cubic NiSi2 (Fm-3m), osmium diffusion via vacancies, substituting for Ni, as a complex with a vacant Ni site; r²SCAN (remark: this method missed its lab check); activation energy of diffusion at a fixed vacancy concentration 4.66 eV
tetragonal Ru2Al3 (I4/mmm), molybdenum diffusion via vacancies, substituting for Ru, as a complex with a vacant Ru site; RPBE on r²SCAN geometries (remark: the same calculation in r2SCAN missed its lab check; an upper bound); activation energy of diffusion at a fixed vacancy concentration 2.72 eV
hexagonal NbSi2 (P6222), platinum diffusion via vacancies, substituting for Nb, as a complex with a vacant Nb site; RPBE on r²SCAN geometries (remark: the same calculation in r2SCAN missed its lab check; an upper bound); activation energy of diffusion at a fixed vacancy concentration 4.29 eV
tetragonal Ti2N (P42/mnm), sodium diffusion via vacancies, substituting for Ti, as a complex with a vacant Ti site; RPBE on r²SCAN geometries (remark: the same calculation in r2SCAN missed its lab check); activation energy of diffusion at a fixed vacancy concentration 1.91 eV
hexagonal Ti5Si3 (P63/mcm), vanadium diffusion via vacancies, substituting for Ti, as a complex with a vacant Ti site; RPBE on r²SCAN geometries (remark: the same calculation in r2SCAN missed its lab check); activation energy of diffusion at a fixed vacancy concentration 2.86 eV
cubic Ni3Si (Pm-3m), bismuth diffusion via vacancies, Bi substituting for Ni together with an Ni vacancy as the initial state, whose lowest-energy solute-vacancy complex places Bi on an Si site; optB86b-vdW on r²SCAN geometries (remark: the same calculation in r2SCAN missed its lab check; an upper bound); activation energy of diffusion at a fixed vacancy concentration 0.51 eV
cubic ScAl (Pm-3m), tungsten diffusion via vacancies, substituting for Al, as a complex with a vacant Al site; r²SCAN (remark: this method missed its lab check; the whole cell distorts, so it may depend on the cell's size; an upper bound); activation energy of diffusion at a fixed vacancy concentration 3.10 eV
ZrSi2 (Cmcm), Ti migration by the vacancy mechanism, on Zr's site, paired with a vacancy of Zr, axes c < a < b; RPBE on r²SCAN geometries (remark: the same calculation in r2SCAN missed its lab check); activation energy of diffusion at a fixed vacancy concentration 4.57 eV
hexagonal V2AlC (P63/mmc), palladium diffusion via vacancies, substituting for Al, as a complex with a vacant Al site; RPBE on r²SCAN geometries (remark: the same calculation in r2SCAN missed its lab check); activation energy of diffusion at a fixed vacancy concentration 0.92 eV
hexagonal Ti2AlN (P63/mmc), sodium diffusion via vacancies, substituting for Al, as a complex with a vacant Al site; RPBE on r²SCAN geometries (remark: the same calculation in r2SCAN missed its lab check); activation energy of diffusion at a fixed vacancy concentration 0.70 eV
trigonal V2N (P-31m), tin diffusion via vacancies, V-site substitutional–vacancy pair, vacancy also on the V site; RPBE on r²SCAN geometries (remark: the same calculation in r2SCAN missed its lab check); activation energy of diffusion at a fixed vacancy concentration 2.11 eV
cubic HfC (Fm-3m), niobium diffusion via vacancies, substituting for Hf, as a complex with a vacant Hf site; PBEsol on r²SCAN geometries (remark: the same calculation in r2SCAN missed its lab check); activation energy of diffusion at a fixed vacancy concentration 6.03 eV
Pd2Si (P-62m), Os migration by the vacancy mechanism, on Pd's site, paired with a vacancy of Pd; optB86b-vdW on r²SCAN geometries (remark: the same calculation in r2SCAN missed its lab check); activation energy of diffusion at a fixed vacancy concentration 1.31 eV
cubic OsAl (Pm-3m), titanium diffusion via vacancies, substituting for Al, as a complex with a vacant Al site; RPBE on r²SCAN geometries (remark: the same calculation in r2SCAN missed its lab check); activation energy of diffusion at a fixed vacancy concentration 4.11 eV
cubic Mo3Al (Pm-3n), ruthenium diffusion via vacancies, substituting for Mo, as a complex with a vacant Mo site; optB86b-vdW on r²SCAN geometries (remark: the same calculation in r2SCAN missed its lab check; an upper bound); activation energy of diffusion at a fixed vacancy concentration 2.90 eV
orthorhombic Ni2Si (Pnma), zirconium diffusion via vacancies, replacing nickel, paired with a nickel vacancy, b the shortest and c the longest axis; RPBE on r²SCAN geometries (remark: the same calculation in r2SCAN missed its lab check; an upper bound); activation energy of diffusion at a fixed vacancy concentration 1.26 eV
TaSi2 (P6222), Sb migration by the vacancy mechanism, on Si's site, paired with a vacancy of Si; r²SCAN (remark: this method missed its lab check); activation energy of diffusion at a fixed vacancy concentration 0.53 eV
cubic NbC (Fm-3m), nickel diffusion via vacancies, substituting for Nb, as a complex with a vacant Nb site; PBEsol on r²SCAN geometries (remark: the same calculation in r2SCAN missed its lab check; the ideal crystal is unstable in this method; a lower path may be missing); activation energy of diffusion at a fixed vacancy concentration 3.89 eV
cubic ZrC (Fm-3m), silicon diffusion via vacancies, substituting for C, as a complex with a vacant C site; PBEsol on r²SCAN geometries (remark: the same calculation in r2SCAN missed its lab check); activation energy of diffusion at a fixed vacancy concentration 2.44 eV
hexagonal Ta2AlC (P63/mmc), antimony diffusion via vacancies, substituting for Al, as a complex with a vacant Al site; r²SCAN (remark: this method missed its lab check); activation energy of diffusion at a fixed vacancy concentration 0.16 eV
hexagonal MoP (P-6m2), cadmium diffusion via vacancies, substituting for Mo, as a complex with a vacant Mo site; optB86b-vdW on r²SCAN geometries (remark: the same calculation in r2SCAN missed its lab check; a structure wasn't relaxed in its final electronic state; a saddle isn't fully relaxed); activation energy of diffusion at a fixed vacancy concentration 3.63 eV
cubic RhAl (Pm-3m), copper diffusion via vacancies, substituting for Al, as a complex with a vacant Al site; RPBE on r²SCAN geometries (remark: the same calculation in r2SCAN missed its lab check); activation energy of diffusion at a fixed vacancy concentration 2.27 eV
trigonal Nb2N (P-31m), magnesium diffusion via vacancies, substituting for Nb, as a complex with a vacant Nb site; PBEsol on r²SCAN geometries (remark: the same calculation in r2SCAN missed its lab check); activation energy of diffusion at a fixed vacancy concentration 3.24 eV
TaB2 (P6/mmm), Cr migration by the vacancy mechanism, on Ta's site, paired with a vacancy of Ta; PBEsol on r²SCAN geometries (remark: the same calculation in r2SCAN missed its lab check); activation energy of diffusion at a fixed vacancy concentration 5.43 eV
cubic RuSi (Pm-3m), tantalum diffusion via vacancies, substituting for Ru, as a complex with a vacant Ru site; PBEsol on r²SCAN geometries (remark: the same calculation in r2SCAN missed its lab check; an upper bound); activation energy of diffusion at a fixed vacancy concentration 3.40 eV
MoN (Pnma), Cd migration by the vacancy mechanism, on Mo's site, paired with a vacancy of Mo, axes b < c < a; RPBE on r²SCAN geometries (remark: the same calculation in r2SCAN missed its lab check; the perfect host can distort, which makes this less sure; a structure wasn't relaxed in its final electronic state); activation energy of diffusion at a fixed vacancy concentration 2.32 eV
hexagonal Ti3SiC2 (P63/mmc), iridium diffusion via vacancies, substituting for Si, as a complex with a vacant Si site; RPBE on r²SCAN geometries (remark: the same calculation in r2SCAN missed its lab check); activation energy of diffusion at a fixed vacancy concentration 0.64 eV
MoSi2 (I4/mmm), Bi migration by the vacancy mechanism, on Si's site, paired with a vacancy of Si; optB86b-vdW on r²SCAN geometries (remark: the same calculation in r2SCAN missed its lab check; may not be converged with the cell's size); activation energy of diffusion at a fixed vacancy concentration -0.12 eV
tetragonal TiAlN2 (I41/amd), iridium diffusion via vacancies, ordered compound, not a random alloy, X_N–V_N pair (X = migrating atom); optB86b-vdW on r²SCAN geometries (remark: the same calculation in r2SCAN missed its lab check); activation energy of diffusion at a fixed vacancy concentration 2.39 eV
tetragonal WSi2 (I4/mmm), calcium diffusion via vacancies, substituting for Si, as a complex with a vacant Si site; RPBE on r²SCAN geometries (remark: the same calculation in r2SCAN missed its lab check; may not be converged with the cell's size); activation energy of diffusion at a fixed vacancy concentration 0.52 eV
hexagonal ZrB2 (P6/mmm), palladium diffusion via vacancies, substituting for Zr, as a complex with a vacant Zr site; RPBE on r²SCAN geometries (remark: the same calculation in r2SCAN missed its lab check; may not be converged with the cell's size); activation energy of diffusion at a fixed vacancy concentration 4.10 eV
orthorhombic Mo2C (Pbcn), gallium diffusion via vacancies, on the Mo site, paired with a V_Mo, axes a < c < b; optB86b-vdW on r²SCAN geometries (remark: the same calculation in r2SCAN missed its lab check); activation energy of diffusion at a fixed vacancy concentration 2.47 eV